r2SCAN+D3(BJ) gives monoclinic ZrNb2Te6 in C2/m, no. 12 a V/N of 28 Å3/atom.

r2SCAN predicts that the cubic Rb2TaCl6 (111) surface in Fm-3m, no. 225 (film thickness 23.0 Å) has a surface formation energy of 0.1 J m⁻².

PET-OMat-S (machine-learned potential) gives lead at the silver position in tetragonal Ca2AgAl7 in P4mm, no. 99 (sublattice concentration 1/4) an energy of substitution of 1.1 eV.

PBEsol+DMFT predicts that monoclinic Hf3VZn8 in Cm, no. 8 has a largest lasting magnetic moment of any d shell in the paramagnetic regime of 2.764 Bohr magnetons and a max. instantaneous d moment of 3.136 Bohr magnetons.